Calculations on the RhCl(PF3)2···H2O2 precursor complex on the gas-phase protolysis pathway to Rh(OOH)(PF3)2 + HCl (total electron spin 0) with ωB97X-D3(BJ) yield a scissile Rh–Cl bond distance of 2.33 Å, a Rh-Cl Mayer bond order (bond broken by the reaction) of 0.70, a scissile H–O bond distance of 0.99 Å, a H-O Mayer bond order (bond broken by the reaction) of 0.90, a rhodium–oxygen distance for the bond that the reaction forms of 2.19 Å and a Mayer bond order of the Rh–O bond formed in the reaction of 0.33.

Calculations on the gas-phase proton-transfer reaction RhCl2I + HI → RhClI2 + HCl with ωB97X-D3(BJ) yield an internuclear separation of the reacting Rh–Cl bond in the first reactant of 2.18 Å, a Mayer bond order of the reacting Rh-Cl bond in the first reactant of 1.05, a Hirshfeld charge of Rh in the first reactant of 0.39 e, a separation between the H and I atoms of the second reactant's reacting bond of 1.61 Å and a second-reactant Mayer bond order for the H–I bond that undergoes reaction of 0.99.